Calculated properties

Q: What does DFT (r2SCAN) give for the 197Au Mössbauer resonance in tetragonal RhAu2Zn5 [I4/mmm]?
A: The quadrupole splitting (QS) at the Au site is 0.88 mm/s, the EFG tensor eigenvalue Vzz for Au is 8.29 ×10²¹ V/m² and the quadrupole asymmetry parameter for gold is 0.00.

Task: estimate the r2SCAN+rVV10 result for the 193Ir Mössbauer spectrum of NaSrIrCl6 [P-31c].
Answer: quadrupole splitting (QS) at the Ir site -0.07 mm/s, EFG tensor eigenvalue Vzz for Ir -0.44 ×10²¹ V/m² and quadrupole asymmetry parameter for iridium 0.00